Simulation summary

| Formula | Case | Theory | Remark | log10(k/s⁻¹) from the adsorbed state at 250 °C |
|---|---|---|---|---|
| NH₂/NH-terminated amorphous Si₃N₄ (4.3 NH₂/nm², 4.3 NH/nm²) | reaction Mo(CO)6 → MoC6O6(NH2)* (in which the surface's Si-N bond parts, with what it took from the surface in brackets) at a full inhibitor layer of hexafluoroacetylacetone (enol) (bound by Hhfac + NH2* → C5HO2F6* + NH3; 1.7 per nm²), less one molecule per cell,, 1.16 nm² supercell, gas pressure 10 Pa | transition-state theory on ωB97M-V//r²SCAN+rVV10 | not checked against measurements; its edge-sharing tetrahedra may be unusually reactive; one patch of a glass that a learned potential made; the slab has a lower form; with estimated vibrations | -5.7 |
| clean Ru(0001) surface | reaction Hf(NMe2)4 → Hf(NMe2)4* (between the inhibitors; Hf(NMe2)4 = tetrakis(dimethylamido)hafnium) at a full inhibitor layer of 1,2,4-triazole (bound by triazole → C2H3N3*; 3.8 per nm²), less one molecule per cell,, 1.57 nm² supercell, gas pressure 10 Pa | transition-state theory on rev-vdW-DF2//r²SCAN+rVV10 | not checked against measurements; from a constrained structure, not a true saddle; the inhibitors move aside, over an unknown barrier; the top may be a constrained point on the way into the layer; with estimated vibrations | 9.0 |